PBEsol ΔSCF on r2SCAN+rVV10 geometries gives a surface Hf atom (bonded to 6 O, and to N of the adsorbate; 0.9 Å below the adsorbate-free surface's top heavy atom) beside the adsorbed product of the step O-H* + Hf(NMe2)4 → O-Hf(NMe2)3* + HNMe2 on OH-terminated m-HfO2(001) (7.6 bridging OH nm⁻²) (0.95 nm⁻² coverage) (remark: its lab check passed, but had no case like this; the product may have lower forms; less sure for a transition metal in a compound) a Hf 4f7/2 binding energy shift relative to the substrate peak of -0.05 eV.